InNi3N (1 0 0) surface in Pm-3m; r²SCAN (remark: on the NiIn side of (100), C next to Ni, O to In and Ni); barrier to splitting adsorbed CO2 in r2SCAN: 0.47 eV; energy of CO2's fragments side by side in r2SCAN: -0.17 eV